Calculated properties

## Pr2Bi (I4/mmm)
r2SCAN+rVV10 results
volume-normalized absorption cross section of a small nanosphere in water (400–700 nm): 16 μm²/μm³
volume-normalized absorption cross section of a small nanosphere in water (700–1350 nm): 7.6 μm²/μm³

## cubic IrSrGe (P2_13, #198)
r²SCAN results
volume-normalized absorption cross section of a small nanosphere in water (400–700 nm): 19 μm²/μm³
volume-normalized absorption cross section of a small nanosphere in water (700–1350 nm): 8.5 μm²/μm³

## MgPd6Pt (P4/mmm)
r²SCAN results
volume-normalized absorption cross section of a small nanosphere in water (400–700 nm): 17 μm²/μm³
volume-normalized absorption cross section of a small nanosphere in water (700–1350 nm): 3.4 μm²/μm³

## EuAuGe (Imm2)
r²SCAN results
volume-normalized absorption cross section of a small nanosphere in water (400–700 nm): 13 μm²/μm³
volume-normalized absorption cross section of a small nanosphere in water (700–1350 nm): 6.0 μm²/μm³

## cubic IrRuVMg (F-43m, #216)
r²SCAN results
volume-normalized absorption cross section of a small nanosphere in water (400–700 nm): 6.6 μm²/μm³
volume-normalized absorption cross section of a small nanosphere in water (700–1350 nm): 1.6 μm²/μm³

## tetragonal Ga4Ir3NiCa2 (P-4m2, #115)
r²SCAN results
volume-normalized absorption cross section of a small nanosphere in water (400–700 nm): 18 μm²/μm³
volume-normalized absorption cross section of a small nanosphere in water (700–1350 nm): 4.5 μm²/μm³

## tetragonal NbTa2Ti (P4/mmm, #123)
r²SCAN results
volume-normalized absorption cross section of a small nanosphere in water (400–700 nm): 18 μm²/μm³
volume-normalized absorption cross section of a small nanosphere in water (700–1350 nm): 3.2 μm²/μm³

## rhombohedral Al2GaGe (R3m, #160)
r²SCAN results
volume-normalized absorption cross section of a small nanosphere in water (400–700 nm): 8.4 μm²/μm³
volume-normalized absorption cross section of a small nanosphere in water (700–1350 nm): 3.6 μm²/μm³